Simulation summary

1. ZnO (zinc monoxide), Pt substitutional on Zn (Pt_{Zn}), ground-state configuration in each charge state: HSE06 (remark: the spin is unsure; not checked against measurements) V_rel (q = 0) 8.8 Å^3, strain derivative of the formation energy in charge state 0 under tensile biaxial strain in the (001) plane -204 meV/%, dE_f/dε for uniaxial stress ∥ [100] (ε > 0 in tension, q = 0, min. over orientations) -108 meV/%, strain sensitivity of the defect formation energy under [100] uniaxial tensile stress, signed maximum over orientations (q = 0) -32 meV/%
2. (101) surface of α-cristobalite SiO2 with 4.9 Q³ silanols per nm², reaction O-SiHMe2* + NH3 → O-SiMe2(NH2)* + H2 (co-reactant's ligand exchange; following O-H* + SiH2Me2 → O-SiHMe2* + H2; the grafted Si is bonded to one O of the surface), 1.63 nm² supercell: transition-state theory on HSE06-D3(BJ)//r2SCAN+rVV10 with a ωB97M-V cluster correction (remark: r2SCAN+rVV10 missed its lab check on barriers) log10 k for the surface reaction of the adsorbed reactant (k in s⁻¹, 300 °C) -2.1, log10 k for the surface reaction of the adsorbed reactant (k in s⁻¹, 400 °C) -0.3
3. F-terminated amorphous HfO2 (6.7 F nm⁻²), surface Hf atom (bonded to 3 O and 4 F, and to N of the adsorbate; 2.6 Å below the adsorbate-free surface's top heavy atom) beside intact adsorbed SiMe2(NMe2)2, coverage = 0.84/nm2: HSE06 ΔSCF on r2SCAN+rVV10 geometries (remark: its lab check passed, but had no case like this; one small patch, and a learned potential made the glass; the surface is metastable, as it has a lower form; less sure for a transition metal in a compound) ΔBE(Hf 4f7/2) vs. the substrate peak 0.87 eV
4. Ag diffusion in bulk fcc Rh: RPBE (remark: the same calculation in r2SCAN missed its lab check) energy of Ag in the substitutional position above its ground-state configuration there 0.00 eV, ΔE(Ag_Rh–V_Rh) vs. the lowest-energy Ag configuration there 1.50 eV
5. In4AsP3 (P-43m), interstitial Ni, an ordered alloy, in the growth that favours it most, with chemical potentials relative to the elements of -0.51 eV for Ni: r2SCAN+rVV10 with HSE06 band edges (remark: a lower state may be missing; not checked against measurements) formation energy in the +2 charge state with the Fermi level at the valence band maximum 1.41 eV, formation energy in the +1 charge state with the Fermi level at the valence band maximum 1.31 eV, formation energy in the 0 charge state with the Fermi level at the valence band maximum 1.87 eV, E_form (EF at midgap) 1.87 eV
6. AlN (aluminium nitride), complex of a Zr substitutional on Al and a H interstitial defect (Zr_{Al}–H_{i}), charge -1, spin 1/2, about Cs symmetry, nucleus: Al with 4 N at 1.83 to 1.91 Å, 5.31 Å from the atom with the most spin: PBEsol on HSE06 geometries (remark: the isotropic part lacks core polarization) a_iso(²⁷Al) 28.7 MHz, axial part b of the aluminum-27 hyperfine interaction (A∥ = A_iso + 2b) 0.94 MHz
7. β-Si3N4(0001) with 6.0 NH2/nm² and 6.0 NH/nm², band of the antisymmetric N-C stretch of CH3 bonded to N (one mode per cell) at the reacting site after the step N-H* + SiMe3(NMe2) → N-SiMe2(NMe2)* + CH4, cell area 1.5 nm²: PBEsol (remark: the product may have lower forms) average length of the bonds undergoing the stretching vibration 1.447 angstrom
8. 4H-SiC (P63mc), F on C's site next to Ti on Si's site, 4H polytype, charge 0, spin 1/2, on the hexagonal site of Si and the quasi-cubic site of C, about Cs symmetry, nucleus: Ti with 3 C at 1.99 to 2.08 Å and 1 F at 2.02 Å, part of the defect and with the most spin: PBEsol on HSE06 geometries (remark: transition-metal guests' couplings missed their lab check; the orbital term is left out, and may be large) ⁴⁷Ti anisotropic hyperfine coupling b (A∥ = a + 2b) 8.17 MHz
9. bare (010) face of beta-phase Ga2O3, reaction Ga(SCH3)* + CH3SH(g) → Ga(SCH3)2* + H* (on O) at a top Ga atom (originally bonded to 3 O), 1.37 nm² surface cell: ωB97M-V//r2SCAN+rVV10 (remark: not checked against measurements; a state may be metastable; the surface is metastable, as it has a lower form) ΔE of ligand uptake -2.74 eV
10. cubic boron nitride, complex of a Hf substitutional on B and a B vacancy defect (Hf_{B}–Vac_{B}), lowest-energy structure on the migration pathway: PBEsol (remark: not checked against measurements) defect relaxation volume in charge state -2 at EF = E_VBM 15.8 Å^3, relaxation volume for q = -2, EF at the CBM 14.9 Å^3
11. (010)-oriented YF3 surface, reaction Y(HCOO)2* + F* + HCOOH(g) → Y(HCOO)3* + HF(g) at a top Y atom (originally bonded to 8 F), 1.66 nm² surface cell: r2SCAN+rVV10 (remark: not checked against measurements; a state may be metastable) ΔE of ligand uptake -0.11 eV
12. monoclinic ZrO2 (P21/c), vanadium (V, which isn't a vacancy) on Zr's site, net spin 0 μB at charge +1 and 1 μB at charge 0: HSE06 (remark: from an extrapolated curve; such barriers missed their lab check, and real ones can be far lower) classical thermal barrier for electron capture from the 1D configuration-coordinate model, starting charge state +1 1.14 eV
13. Si(100)-(2×1) with the dangling bond of each dimer atom saturated by H, band of the C-H stretch of CH bonded to two C and Si (one mode per cell) at the reacting site after the step Si-H* + CoCp2 → Si-C5H5* + CoH(C5H5), cell area 1.2 nm²: PBEsol (remark: not checked against measurements; the product may have lower forms; rough, from few k-points) integrated IR absorption intensity per cell, summed over both in-plane polarisations 6.4 km/mol
14. cubic TiRu (Pm-3m), vacancy-mediated migration of Y, substitutional on the Ti site, paired with V_Ti: optB86b-vdW on r2SCAN geometries (remark: the same calculation in r2SCAN missed its lab check; an upper bound) activation energy for diffusion with a frozen-in vacancy concentration 2.40 eV
15. gaseous ZnEt(iBu), name: ethyl(isobutyl)zinc: binary-encounter-Bethe (BEB) theory on G0W0 levels//ωB97X-D3(BJ) (remark: not checked against measurements) electron collisional ionisation rate coefficient in a Maxwellian plasma with kT_e = 2 eV 5.4e-16 m³/s, electron collisional ionisation rate coefficient in a Maxwellian plasma with kT_e = 3 eV 4.3e-15 m³/s, electron collisional ionisation rate coefficient in a Maxwellian plasma with kT_e = 5 eV 2.8e-14 m³/s, electron collisional ionisation rate coefficient in a Maxwellian plasma with kT_e = 10 eV 1.4e-13 m³/s
16. amorphous 2:3:1 indium-gallium-zinc oxide, In atom (neighbours O at 2.13, 2.16, 2.18, 2.19, 2.26 and 2.26 Å; nearest metal Zn at 2.86 Å; 2.67 Å from the defect) at interstitial H (charge +1; as a hydroxyl; nearest metals Ga at 2.6 Å, Zn at 2.6 Å, In at 2.7 Å, In at 2.7 Å and In at 2.7 Å): r2SCAN ΔSCF (remark: not checked against measurements; a learned potential made the glass; the structure isn't a minimum in HSE06; includes a lasting rearrangement of the glass; without the cell's charged background, about 0.2 eV higher per unit of positive charge) In 3d BE shift vs. mean In BE of the defect-free film 0.03 eV
17. InP (F-43m), P vacancy at the perfect screw dislocation, Burgers vector 1/2⟨110⟩, line along ⟨110⟩, core structure: glide set, reconstructed with a double period, one defect per 16.7 Å of line: r2SCAN (remark: this method missed its lab check in Si; may include the metastable core's own relaxation) binding energy to the dislocation in charge state +1 (positive = attractive) 1.57 eV, binding energy to the dislocation in charge state 0 (positive = attractive) 1.70 eV, binding energy to the dislocation in charge state -1 (positive = attractive) 1.82 eV
18. rhombohedral dibismuth triselenide, Al interstitial defect (Al_{i}): DD-RSH-CAM minimum Al–Se interatomic distance in charge state +3 2.34 angstrom
19. SiH2I2* → SiHI2* + H* on Ni/Si-terminated NiSi(111) with 1.9 (EtCp) per nm² already adsorbed, surface cell area 1.54 nm²: harmonic transition-state theory on optB88-vdW//rev-vdW-DF2 (remark: the same calculation in rev-vdW-DF2 missed its lab check on clean surfaces' barriers; the saddle has no imaginary mode on a rigid slab) log10 k_fwd (s⁻¹) at 200 °C 12.2, log10 k_fwd (s⁻¹) at 300 °C 12.1, log10 k_fwd (s⁻¹) at 400 °C 12.1, lg(k_rev/s⁻¹) at 300 °C, site-normalised, unit coverages 0.8, log10 of the reactive sticking probability at 300 °C, assuming no blocking by the layer 0.0
20. clean Mo(110), band of the N-H stretch of NH bonded to three Mo (one mode per cell) at the reacting site after the step NH2* → NH* + H* (earlier: NH2 is adsorbed alone), cell area 1.1 nm²: PBEsol (remark: not checked against measurements; the product may have lower forms) out-of-plane IR intensity per cell 20 km/mol
21. amorphous 2:1:1 indium-gallium-zinc oxide, O atom (bonded to 2 Ga and 1 Zn; to 1 In, 2 Ga and 1 Zn without the defect; 2.65 Å from the defect) at interstitial H (charge -1; as a hydroxyl; nearest metals Ga at 2.4 Å, In at 2.5 Å, Ga at 2.7 Å, Zn at 2.7 Å and In at 2.7 Å): HSE06 on r2SCAN geometries (remark: such values missed their lab check; a learned potential made the glass; metals trap two of the electrons, and in HSE06 such forms are almost never as stable as charge +1; includes a lasting rearrangement of the glass) electric quadrupole coupling constant C_Q of the O-17 nucleus -3.26 MHz
22. an N vacancy near the interface of Si2N2O on Si(001), 3.3 Å into the amorphous Si2N2O from interface 1, at a site bonded to 3 Si: TASK (remark: one site in one model; the same calculation in HSE06 missed its lab check) thermodynamic transition level ε(+1/0) relative to the Si valence band maximum 0.01 eV, thermodynamic transition level ε(0/-1) relative to the Si valence band maximum 0.96 eV
23. transition state of the gas-phase protolysis Ru(C2H5)Cp(CO)2 + H2O2 → Ru(OOH)Cp(CO)2 + C2H6, S = 0 pathway, step 1 of 2: ωB97X-D3(BJ) hydrogen–carbon distance for the bond that the reaction forms 1.32 angstrom, MBO of the H–C bond that forms in the reaction 0.47
24. zinc blende AlN with Nd on 4.17% of the cation sites, stress-free, one quasi-random Al46Nd2N48 cell: HSE06 on r2SCAN+rVV10 geometries (remark: not checked against measurements) total energy relative to the wurtzite structure 58.3 meV per formula unit